Computed values

According to DFT-r2SCAN, NaScS2 (P3m1) has an energy of formation of -2.0 eV/atom.
According to MACE-MPA-0 (machine-learned potential), Ag1 Co3 Nb1 Ta1 (R3m, rhombohedral) has an energy of formation of 0.2 eV/atom.
According to MACE-MPA-0 (machine-learned potential), Hf8 Mo1 V1 (P2₁/m, monoclinic) (2/2 superlattice) has an energy of formation of 0.1 eV/atom.
At the DFT (LDA) level, D0a TiCu₃ (remark: doubtful: it includes the strain energy of another functional's geometry) shows an energy of formation of -0.1 eV/atom.
According to DFT-PBEsol, Au2 In1 Sn1 (P3̄m1, trigonal) (2/2 superlattice) has an energy of formation of -0.2 eV/atom.
At the DFT (LDA) level, chalcopyrite CuInSe₂ (I4̄2d, tetragonal) (remark: doubtful: it includes the strain energy of another functional's geometry) shows an energy of formation of -0.4 eV/atom. In the lab, it shows a formation enthalpy of -200 kJ/mol.
At the revTPSS level, Br1 Cl1 I1 La1 (Pm, monoclinic) (1/1 superlattice) (remark: doubtful: it includes the strain energy of another functional's geometry) shows an energy of formation of -2.1 eV/atom.
At the OFR2 level, As1 Hf1 Mn2 P1 (Pmmn, orthorhombic) (2/2 superlattice) (remark: doubtful: it includes the strain energy of another functional's geometry) shows an energy of formation of -0.5 eV/atom.
According to PET-MAD-S 1.6 (machine-learned potential), HfZr2Pt3 (Immm) has an energy of formation of -1.2 eV/atom.
At the RPA@r2SCAN level, VW3 (Immm) shows an energy of formation of -0.1 eV/atom.
According to optB88-vdW, ZrCrV4C2 (Amm2) (1 + 1 superlattice) (remark: doubtful: it includes the strain energy of another functional's geometry) has an energy of formation of -0.2 eV/atom.
At the MS-B86bl level, Cu4 Mg1 Pd6 Zn1 (P3̄m1, trigonal) (1/1 superlattice) (remark: doubtful: it includes the strain energy of another functional's geometry) shows an energy of formation of -0.3 eV/atom.
At the DFT-PBEsol level, Ga1 Ni1 Pd1 Pt1 (Pmmm, orthorhombic) shows an energy of formation of -0.4 eV/atom.
At the PET-OMat-S (machine-learned potential) level, Co2 Ge1 Ir2 Si1 (P4/nmm, tetragonal) (2/2 superlattice) shows an energy of formation of -0.2 eV/atom.
At the rMS-RPBEl level, RuSi2 (P4/mmm) shows an energy of formation of -0.4 eV/atom. Experiment gives RuSi2 (phase not stated) a formation enthalpy of -16 kcal/mol (298 K).
According to DFT-r2SCAN, Pb2 S4 Se1 Sn4 Te1 (Cm, monoclinic) (1/1 superlattice) has an energy of formation of -0.5 eV/atom.
At the RPA@r2SCAN level, Co1 Ni1 Si3 V1 (R3m, rhombohedral) shows an energy of formation of -0.3 eV/atom.
According to PET-OMat-S (machine-learned potential), cubic TiS₂ (Fd3̄m, cubic) has an energy of formation of -1.3 eV/atom. When TiS2 (α, P-3m1) is measured, the formation enthalpy is -97.3 kcal/mol (298 K).
At the DFT-HSE06 level, HfInN2 (P4/mmm) (1 + 1 superlattice) (remark: doubtful: it includes the strain energy of another functional's geometry) shows an energy of formation of -0.5 eV/atom.
According to DFT (LDA), Sc3 Zr1 (P2₁/m, monoclinic) (remark: doubtful: it includes the strain energy of another functional's geometry) has an energy of formation of 0.0 eV/atom.
According to vdW-DF-cx, As1 N1 Sc2 (R3̄m, rhombohedral) (remark: doubtful: it includes the strain energy of another functional's geometry) has an energy of formation of -1.7 eV/atom.
At the DFT-r2SCAN level, Cu2 Ni2 Rh1 Ti1 (P4̄m2, tetragonal) (2/2 superlattice) shows an energy of formation of -0.2 eV/atom.
According to DFT-HSE06, Au1 In1 (Pnma, orthorhombic) has an energy of formation of -0.2 eV/atom. In experiments on Au1 In1 (phase not stated), the formation enthalpy is -10.8 kcal/mol, or -0.234 eV/atom (298.15 K).
According to MACE-MPA-0 (machine-learned potential), CoVS3 (P21/m) has an energy of formation of -0.7 eV/atom.
At the DFT-PBEsol level, Ta1 Ti1 (Pmmn, orthorhombic) shows an energy of formation of 0.1 eV/atom.
According to DFT-PBEsol, Mg2RuIrZn2 (Amm2) (1 + 1 superlattice) has an energy of formation of -0.1 eV/atom.
According to DFT-r2SCAN, B3 C2 Er1 Gd1 (Amm2, orthorhombic) (1/1 superlattice) has an energy of formation of -0.7 eV/atom.
According to r2SCAN+D3(BJ), Ag1 Ba1 Sb1 (P6₃/mmc, hexagonal) (remark: doubtful: it includes the strain energy of another functional's geometry) has an energy of formation of -0.9 eV/atom.
According to BEEF-vdW, Na2 Rh1 Sb1 Se4 (P2/m, monoclinic) (1/1 superlattice) has an energy of formation of -0.6 eV/atom.
According to BEEF-vdW, In1 Nb4 Pd1 (Cmmm, orthorhombic) (remark: doubtful: it includes the strain energy of another functional's geometry) has an energy of formation of -0.2 eV/atom.
According to AM05, Cd1 Ge2 Mg1 P4 (R3m, rhombohedral) (2/2 superlattice) (remark: doubtful: it includes the strain energy of another functional's geometry) has an energy of formation of 0.0 eV/atom.
At the DFT-r2SCAN level, As1 Au2 K1 (I4̄2d, tetragonal) shows an energy of formation of -0.3 eV/atom.